Computed values

Formula	System	Functional	Remark	Result
(CH3)2NNH2 adsorbed on Ir(111) precovered with 7.8 Cl per nm²	1.03 nm² cell	RPBE//rev-vdW-DF2	the same calculation in rev-vdW-DF2 missed its lab check on clean surfaces; the search may have missed a lower arrangement of the layer	adsorption energy (negative if bound) 0.64 eV; change in adsorption energy from the clean surface (positive if weaker) 1.11 eV
Mo(CH2CHCHCH2)3 adsorbed on the Mo(110) surface precovered with 1.7 × 10^14 CH2CHCHCH2/cm²	slab cell with a surface area of 1.75 nm²	r²SCAN+rVV10//rev-vdW-DF2	the same calculation in rev-vdW-DF2 missed its lab check on clean surfaces	adsorption energy (negative if bound) -4.41 eV